Calculated properties

Compound; Symmetry; Method; Remark; ΔHf [eV atom⁻¹]
SrEuAl8; Cmmm; r²SCAN+D3(BJ); doubtful: it includes the strain energy of another functional's geometry; -0.3
SrCa₂Cu₃O₆; Cmmm, no. 65; GGA-PBEsol; doubtful: it includes the strain energy of another functional's geometry; -1.8
NbMoSeSTe₂; P3m1, no. 156; rev-vdW-DF2; -; -0.6
Y2ZnZrO6; P21/c; GGA-PBE; -; -3.1
InAlNSb; Cm, no. 8; r²SCAN; doubtful: it includes the strain energy of another functional's geometry; -0.2
TiZrC₂; P6₃mc, no. 186; LDA; -; -0.3
Ag₂CuIn; P4/mmm, no. 123; vdW-DF-C09; -; 0.0
HfTi₃O₈; C2/m, no. 12; GGA-PBE; -; -3.2
PdNiSi; P-62m; GGA-PBEsol; doubtful: it includes the strain energy of another functional's geometry; -0.7
Ga4AlPAs4; Cm; LDA; doubtful: it includes the strain energy of another functional's geometry; -0.4
CsLiMoS4; F-43m; GGA-PBEsol; -; -0.8
ZrTi2VSi8; Pmm2; MACE-MPA-0 (machine-learned potential); -; -0.5
Ta₃V₂N₅; Amm2, no. 38; GGA-PBEsol; -; -1.3
Sn2GeSiO8; C2; RPBE; -; -1.6
ScFeS₃; Pm3̄m, no. 221; GGA-PBE; doubtful: it includes the strain energy of another functional's geometry; -0.5
Ti₃Pb; P6₃/mmc, no. 194; optB88-vdW; -; -0.1